Relaxed structures from a DFT study of atomic H adsorbed on Al-terminated γ-TiAl(110) precovered with 19.0 Ti per nm²

They can include metastable forms and reference structures, such as a clean host or a free molecule. Learned potentials proposed many of the starting structures, and made any amorphous part.

A slab (Al48HTi62), relaxed in rev-vdW-DF2 with the first 48 atoms held:
111
Lattice="12.1905 0 0 -4.0635 11.2331 0 0 0 25" pbc="T T F"
Al 0 1.404 6
Al 4.064 1.404 6
Al 8.127 1.404 6
Al 0 4.212 6
Al 4.064 4.212 6
Al 8.127 4.212 6
Al 0 7.021 6
Al 4.064 7.021 6
Al 8.127 7.021 6
Al 0 9.829 6
Al 4.064 9.829 6
Al 8.127 9.829 6
Ti 2.032 0 7.404
Ti 6.095 0 7.404
Ti 10.159 0 7.404
Ti 2.032 2.808 7.404
Ti 6.095 2.808 7.404
Ti 10.159 2.808 7.404
Ti -2.032 5.617 7.404
Ti 2.032 5.617 7.404
Ti 6.095 5.617 7.404
Ti -2.032 8.425 7.404
Ti 2.032 8.425 7.404
Ti 6.095 8.425 7.404
Al 0 1.404 8.808
Al 4.064 1.404 8.808
Al 8.127 1.404 8.808
Al 0 4.212 8.808
Al 4.064 4.212 8.808
Al 8.127 4.212 8.808
Al 0 7.021 8.808
Al 4.064 7.021 8.808
Al 8.127 7.021 8.808
Al 0 9.829 8.808
Al 4.064 9.829 8.808
Al 8.127 9.829 8.808
Ti 2.032 0 10.212
Ti 6.095 0 10.212
Ti 10.159 0 10.212
Ti 2.032 2.808 10.212
Ti 6.095 2.808 10.212
Ti 10.159 2.808 10.212
Ti -2.032 5.617 10.212
Ti 2.032 5.617 10.212
Ti 6.095 5.617 10.212
Ti -2.032 8.425 10.212
Ti 2.032 8.425 10.212
Ti 6.095 8.425 10.212
Al 0.004 1.405 11.614
Al 4.063 1.404 11.608
Al 8.123 1.401 11.617
Al 0.005 4.215 11.619
Al 4.06 4.222 11.616
Al 8.124 4.205 11.61
Al -0.002 7.016 11.613
Al 4.065 7.02 11.614
Al 8.128 7.019 11.601
Al -0.001 9.826 11.61
Al 4.066 9.832 11.617
Al 8.127 9.839 11.611
Ti 2.041 0 12.98
Ti 10.158 0.009 13.006
Ti 2.041 2.826 12.98
Ti 6.077 2.809 12.977
Ti 10.165 2.799 12.99
Ti 2.031 5.628 13.014
Ti 6.101 5.612 12.978
Ti 10.149 5.602 12.972
Ti -2.042 8.43 12.966
Ti 2.031 8.417 12.984
Ti 6.109 8.438 12.968
Ti 2.022 11.22 12.982
Al 0.036 1.409 14.449
Al 4.063 1.4 14.435
Al 8.089 1.392 14.449
Al 8.111 4.176 14.442
Al -0.042 7.012 14.444
Al 8.137 7.014 14.409
Al 0.005 4.222 14.487
Al 4.064 4.256 14.474
Al 4.101 7.018 14.461
Al -0.016 9.814 14.458
Al 4.077 9.834 14.473
Al 8.14 9.868 14.452
Ti 2.03 8.4 15.748
Ti 2.069 0.003 15.799
Ti 6.034 2.818 15.79
Ti 10.156 2.768 15.77
Ti 2.086 2.858 15.789
Ti 6.164 5.603 15.792
Ti 10.091 5.55 15.776
Ti -2.089 8.432 15.779
Ti 6.177 8.457 15.762
Ti 1.992 11.185 15.801
Ti 10.158 0.034 15.86
Ti 1.994 5.673 15.891
Ti 4.058 1.409 17.228
Ti 8.153 7.016 17.211
Ti 0.374 1.417 17.309
Ti 7.759 1.375 17.309
Ti -0.082 4.147 17.292
Ti 8.212 4.089 17.269
Ti 3.996 4.31 17.291
Ti -0.341 7.045 17.292
Ti 4.544 7.035 17.31
Ti 0.108 9.7 17.293
Ti 4.057 9.724 17.273
Ti 8.069 9.882 17.279
Ti 10.155 1.612 18.131
Ti 2.057 7.386 18.129
H 0.329 8.243 18.7

A slab (Al48HTi62), relaxed in rev-vdW-DF2 with the first 48 atoms held:
111
Lattice="12.1905 0 0 -4.0635 11.2331 0 0 0 25" pbc="T T F"
Al 0 1.404 6
Al 4.064 1.404 6
Al 8.127 1.404 6
Al 0 4.212 6
Al 4.064 4.212 6
Al 8.127 4.212 6
Al 0 7.021 6
Al 4.064 7.021 6
Al 8.127 7.021 6
Al 0 9.829 6
Al 4.064 9.829 6
Al 8.127 9.829 6
Ti 2.032 0 7.404
Ti 6.095 0 7.404
Ti 10.159 0 7.404
Ti 2.032 2.808 7.404
Ti 6.095 2.808 7.404
Ti 10.159 2.808 7.404
Ti -2.032 5.617 7.404
Ti 2.032 5.617 7.404
Ti 6.095 5.617 7.404
Ti -2.032 8.425 7.404
Ti 2.032 8.425 7.404
Ti 6.095 8.425 7.404
Al 0 1.404 8.808
Al 4.064 1.404 8.808
Al 8.127 1.404 8.808
Al 0 4.212 8.808
Al 4.064 4.212 8.808
Al 8.127 4.212 8.808
Al 0 7.021 8.808
Al 4.064 7.021 8.808
Al 8.127 7.021 8.808
Al 0 9.829 8.808
Al 4.064 9.829 8.808
Al 8.127 9.829 8.808
Ti 2.032 0 10.212
Ti 6.095 0 10.212
Ti 10.159 0 10.212
Ti 2.032 2.808 10.212
Ti 6.095 2.808 10.212
Ti 10.159 2.808 10.212
Ti -2.032 5.617 10.212
Ti 2.032 5.617 10.212
Ti 6.095 5.617 10.212
Ti -2.032 8.425 10.212
Ti 2.032 8.425 10.212
Ti 6.095 8.425 10.212
Al 0.001 1.405 11.61
Al 4.068 1.42 11.607
Al 8.12 1.387 11.613
Al 0.007 4.212 11.61
Al 4.066 4.238 11.632
Al 8.119 4.21 11.603
Al 0.008 7.018 11.604
Al 4.063 7.019 11.628
Al 8.119 7.021 11.601
Al 0.007 9.826 11.6
Al 4.062 9.808 11.636
Al 8.12 9.832 11.608
Ti 10.156 5.592 12.932
Ti -2.034 8.446 12.93
Ti 2.046 0.027 12.957
Ti 2.037 2.841 12.987
Ti 6.104 2.822 12.974
Ti 10.149 2.774 12.969
Ti 2.033 5.633 13.04
Ti 6.097 5.639 13.028
Ti 2.038 8.399 13.031
Ti 6.09 8.41 13.028
Ti 2.013 11.215 12.971
Ti 6.096 11.211 12.998
Al 0.025 1.408 14.421
Al 8.092 1.355 14.439
Al 4.074 1.451 14.422
Al 8.165 4.145 14.408
Al -0.045 4.154 14.432
Al -0.101 7.018 14.369
Al 8.225 7.021 14.36
Al -0.052 9.869 14.394
Al 8.19 9.895 14.422
Al 4.074 4.277 14.467
Al 4.051 9.778 14.498
Al 4.07 7.016 15.193
Ti 10.145 5.535 15.738
Ti 2.094 0.08 15.799
Ti 10.133 2.699 15.804
Ti 6.09 2.842 15.776
Ti 2.074 2.883 15.805
Ti 1.719 5.642 15.848
Ti 6.411 5.623 15.816
Ti 1.737 8.42 15.804
Ti 6.402 8.427 15.798
Ti -2.034 8.481 15.75
Ti 1.952 11.197 15.761
Ti 6.111 11.2 15.829
H 2.186 1.486 17.131
Ti 4.179 1.447 17.218
Ti 4.097 4.626 17.198
Ti -0.278 7.024 17.233
Ti 8.397 7.015 17.247
Ti 4.172 9.569 17.243
Ti 7.727 1.303 17.31
Ti 0.171 1.414 17.255
Ti -0.221 4.141 17.298
Ti 8.219 4.088 17.293
Ti -0.042 9.884 17.265
Ti 8.123 9.881 17.29
Ti 5.37 7.031 17.78
Ti 2.804 7.07 17.772
Ti 9.985 1.363 18.154

A slab (Al48HTi62), relaxed in rev-vdW-DF2 with the first 48 atoms held:
111
Lattice="12.1905 0 0 -4.0635 11.2331 0 0 0 25" pbc="T T F"
Al 0 1.404 6
Al 4.064 1.404 6
Al 8.127 1.404 6
Al 0 4.212 6
Al 4.064 4.212 6
Al 8.127 4.212 6
Al 0 7.021 6
Al 4.064 7.021 6
Al 8.127 7.021 6
Al 0 9.829 6
Al 4.064 9.829 6
Al 8.127 9.829 6
Ti 2.032 0 7.404
Ti 6.095 0 7.404
Ti 10.159 0 7.404
Ti 2.032 2.808 7.404
Ti 6.095 2.808 7.404
Ti 10.159 2.808 7.404
Ti -2.032 5.617 7.404
Ti 2.032 5.617 7.404
Ti 6.095 5.617 7.404
Ti -2.032 8.425 7.404
Ti 2.032 8.425 7.404
Ti 6.095 8.425 7.404
Al 0 1.404 8.808
Al 4.064 1.404 8.808
Al 8.127 1.404 8.808
Al 0 4.212 8.808
Al 4.064 4.212 8.808
Al 8.127 4.212 8.808
Al 0 7.021 8.808
Al 4.064 7.021 8.808
Al 8.127 7.021 8.808
Al 0 9.829 8.808
Al 4.064 9.829 8.808
Al 8.127 9.829 8.808
Ti 2.032 0 10.212
Ti 6.095 0 10.212
Ti 10.159 0 10.212
Ti 2.032 2.808 10.212
Ti 6.095 2.808 10.212
Ti 10.159 2.808 10.212
Ti -2.032 5.617 10.212
Ti 2.032 5.617 10.212
Ti 6.095 5.617 10.212
Ti -2.032 8.425 10.212
Ti 2.032 8.425 10.212
Ti 6.095 8.425 10.212
Al -0.002 1.401 11.626
Al 4.055 1.407 11.602
Al 8.139 1.403 11.602
Al -0.005 4.188 11.628
Al 4.057 4.213 11.604
Al 8.139 4.217 11.6
Al -0.006 7.009 11.607
Al 4.066 7.023 11.611
Al 8.132 7.044 11.618
Al -0.008 9.832 11.6
Al 4.077 9.826 11.612
Al 8.123 9.845 11.644
Ti 6.104 2.837 12.93
Ti 2.037 11.22 12.924
Ti 2.022 0.025 13.031
Ti 10.164 0.009 13.041
Ti 2.023 2.789 13.031
Ti 10.16 2.784 13.026
Ti 2.025 5.588 12.977
Ti 10.154 5.606 12.97
Ti 6.106 5.656 12.964
Ti -2.015 8.445 12.982
Ti 2.029 8.401 12.958
Ti 6.084 8.444 13.03
Al 4.162 1.422 14.358
Al 8.036 1.414 14.366
Al 4.105 4.272 14.405
Al 8.104 4.275 14.399
Al -0.016 6.984 14.412
Al 0.039 9.794 14.384
Al 4.014 9.764 14.442
Al -0.02 4.136 14.46
Al 4.038 7.026 14.474
Al 8.169 7.086 14.451
Al 8.135 9.867 14.515
Al -0.003 1.392 15.196
Ti 6.104 2.915 15.731
Ti 6.145 5.721 15.739
Ti 2.025 11.197 15.714
Ti 2.344 0.017 15.819
Ti 2.337 2.801 15.819
Ti 9.861 2.804 15.816
Ti 1.966 5.543 15.763
Ti -2.007 5.589 15.784
Ti 1.967 8.373 15.761
Ti -1.952 8.463 15.798
Ti 5.781 11.229 15.838
Ti 6.094 8.453 15.97
Ti 4.354 1.422 17.233
Ti 7.838 1.436 17.236
Ti 0 3.859 17.209
Ti 0.011 6.967 17.212
Ti 8.128 10.204 17.241
Ti 4.209 4.351 17.265
Ti 8.014 4.358 17.282
Ti 3.619 7.005 17.34
Ti 8.472 7.072 17.309
Ti 0.115 9.791 17.261
Ti 3.853 9.83 17.303
H 5.091 8.253 17.677
Ti 1.3 1.414 17.778
Ti 10.912 1.425 17.767
Ti 6.097 6.589 18.149

A slab (Al48HTi62), relaxed in rev-vdW-DF2 with the first 48 atoms held:
111
Lattice="12.1905 0 0 -4.0635 11.2331 0 0 0 25" pbc="T T F"
Al 0 1.404 6
Al 4.064 1.404 6
Al 8.127 1.404 6
Al 0 4.212 6
Al 4.064 4.212 6
Al 8.127 4.212 6
Al 0 7.021 6
Al 4.064 7.021 6
Al 8.127 7.021 6
Al 0 9.829 6
Al 4.064 9.829 6
Al 8.127 9.829 6
Ti 2.032 0 7.404
Ti 6.095 0 7.404
Ti 10.159 0 7.404
Ti 2.032 2.808 7.404
Ti 6.095 2.808 7.404
Ti 10.159 2.808 7.404
Ti -2.032 5.617 7.404
Ti 2.032 5.617 7.404
Ti 6.095 5.617 7.404
Ti -2.032 8.425 7.404
Ti 2.032 8.425 7.404
Ti 6.095 8.425 7.404
Al 0 1.404 8.808
Al 4.064 1.404 8.808
Al 8.127 1.404 8.808
Al 0 4.212 8.808
Al 4.064 4.212 8.808
Al 8.127 4.212 8.808
Al 0 7.021 8.808
Al 4.064 7.021 8.808
Al 8.127 7.021 8.808
Al 0 9.829 8.808
Al 4.064 9.829 8.808
Al 8.127 9.829 8.808
Ti 2.032 0 10.212
Ti 6.095 0 10.212
Ti 10.159 0 10.212
Ti 2.032 2.808 10.212
Ti 6.095 2.808 10.212
Ti 10.159 2.808 10.212
Ti -2.032 5.617 10.212
Ti 2.032 5.617 10.212
Ti 6.095 5.617 10.212
Ti -2.032 8.425 10.212
Ti 2.032 8.425 10.212
Ti 6.095 8.425 10.212
Al -0.001 1.403 11.627
Al 4.061 1.426 11.604
Al 8.13 1.381 11.602
Al 0.003 4.191 11.63
Al 4.062 4.236 11.633
Al 8.127 4.213 11.584
Al 0.002 6.996 11.601
Al 4.063 7.019 11.63
Al 8.126 7.041 11.602
Al -0.001 9.831 11.583
Al 4.065 9.804 11.631
Al 8.125 9.85 11.629
Ti 6.12 2.838 12.93
Ti 10.136 5.584 12.928
Ti -2.007 8.455 12.927
Ti 2.011 11.205 12.931
Ti 2.043 0.057 13.007
Ti 2.021 2.821 13.045
Ti 10.146 2.751 13.003
Ti 2.043 5.605 13.049
Ti 6.11 5.67 13.006
Ti 2.008 8.369 12.995
Ti 6.091 8.432 13.043
Ti 6.103 11.218 13.046
Al 8.128 4.213 14.346
Al -0.003 9.836 14.343
Al 8.022 1.336 14.364
Al 4.17 1.472 14.368
Al -0.072 4.099 14.44
Al 4.137 4.321 14.449
Al -0.11 6.952 14.36
Al 8.239 7.08 14.362
Al 3.99 9.705 14.438
Al 8.201 9.938 14.437
Al -0.004 1.4 15.151
Al 4.062 7.009 15.265
Ti 6.148 2.879 15.739
Ti 10.124 5.533 15.736
Ti -1.99 8.506 15.736
Ti 1.991 11.16 15.733
Ti 2.35 0.092 15.788
Ti 9.839 2.713 15.78
Ti 2.322 2.878 15.844
Ti 6.422 5.707 15.8
Ti 1.714 8.333 15.759
Ti 6.398 8.494 15.814
Ti 1.713 5.542 15.865
Ti 5.79 11.154 15.85
Ti 7.854 1.337 17.244
Ti 4.336 1.484 17.233
Ti -0.218 3.865 17.231
Ti 4.25 4.589 17.222
Ti -0.278 6.961 17.238
Ti 8.405 7.088 17.233
Ti 3.843 9.445 17.208
Ti 8.299 10.147 17.227
Ti 8.133 4.209 17.292
Ti 0.038 9.817 17.282
Ti 10.912 1.344 17.744
Ti 1.269 1.448 17.741
Ti 2.723 6.966 17.812
Ti 5.406 7.07 17.823
H 4.122 5.869 18.699

A slab (Al48Ti62), relaxed in rev-vdW-DF2 with the first 48 atoms held:
110
Lattice="12.1905 0 0 -4.0635 11.2331 0 0 0 25" pbc="T T F"
Al 0 1.404 6
Al 4.064 1.404 6
Al 8.127 1.404 6
Al 0 4.212 6
Al 4.064 4.212 6
Al 8.127 4.212 6
Al 0 7.021 6
Al 4.064 7.021 6
Al 8.127 7.021 6
Al 0 9.829 6
Al 4.064 9.829 6
Al 8.127 9.829 6
Ti 2.032 0 7.404
Ti 6.095 0 7.404
Ti 10.159 0 7.404
Ti 2.032 2.808 7.404
Ti 6.095 2.808 7.404
Ti 10.159 2.808 7.404
Ti -2.032 5.617 7.404
Ti 2.032 5.617 7.404
Ti 6.095 5.617 7.404
Ti -2.032 8.425 7.404
Ti 2.032 8.425 7.404
Ti 6.095 8.425 7.404
Al 0 1.404 8.808
Al 4.064 1.404 8.808
Al 8.127 1.404 8.808
Al 0 4.212 8.808
Al 4.064 4.212 8.808
Al 8.127 4.212 8.808
Al 0 7.021 8.808
Al 4.064 7.021 8.808
Al 8.127 7.021 8.808
Al 0 9.829 8.808
Al 4.064 9.829 8.808
Al 8.127 9.829 8.808
Ti 2.032 0 10.212
Ti 6.095 0 10.212
Ti 10.159 0 10.212
Ti 2.032 2.808 10.212
Ti 6.095 2.808 10.212
Ti 10.159 2.808 10.212
Ti -2.032 5.617 10.212
Ti 2.032 5.617 10.212
Ti 6.095 5.617 10.212
Ti -2.032 8.425 10.212
Ti 2.032 8.425 10.212
Ti 6.095 8.425 10.212
Al 0.002 1.405 11.614
Al 4.064 1.402 11.605
Al 8.124 1.4 11.615
Al 0.002 4.214 11.618
Al 4.062 4.221 11.613
Al 8.126 4.207 11.611
Al -0.003 7.017 11.614
Al 4.066 7.021 11.615
Al 8.127 7.019 11.605
Al -0.001 9.823 11.611
Al 4.066 9.831 11.618
Al 8.125 9.837 11.612
Ti 10.157 0.008 13.006
Ti 2.042 2.822 12.974
Ti 6.082 2.81 12.971
Ti 10.161 2.8 12.99
Ti 2.029 5.624 13.006
Ti 6.104 5.613 12.978
Ti 10.15 5.603 12.979
Ti -2.046 8.427 12.971
Ti 2.034 8.416 12.99
Ti 6.106 8.439 12.974
Ti -2.024 11.23 12.977
Ti 2.024 11.219 12.979
Al 0.034 1.405 14.448
Al 4.065 1.398 14.422
Al 8.09 1.395 14.445
Al -0.037 7.012 14.446
Al 4.098 7.022 14.447
Al 8.129 7.014 14.424
Al -0.014 9.803 14.45
Al 0.007 4.218 14.482
Al 4.069 4.249 14.459
Al 8.113 4.188 14.45
Al 4.072 9.835 14.483
Al 8.133 9.866 14.46
Ti 2.093 2.845 15.776
Ti 6.035 2.818 15.784
Ti 10.157 2.779 15.768
Ti 6.142 5.605 15.794
Ti 10.111 5.569 15.793
Ti -2.093 8.434 15.784
Ti 2.03 8.396 15.767
Ti 6.157 8.463 15.777
Ti -1.982 11.221 15.792
Ti 1.982 11.186 15.792
Ti 10.151 0.04 15.86
Ti 2.025 5.657 15.859
Ti 4.062 1.405 17.219
Ti 8.124 7.021 17.221
Ti 0.389 1.413 17.303
Ti 7.758 1.385 17.301
Ti -0.021 4.148 17.287
Ti 8.214 4.099 17.27
Ti 3.997 4.271 17.282
Ti -0.365 7 17.299
Ti 4.449 7.03 17.302
Ti 0.081 9.714 17.27
Ti 4.041 9.765 17.288
Ti 8.066 9.89 17.282
Ti 10.171 1.623 18.123
Ti 2.04 7.238 18.122
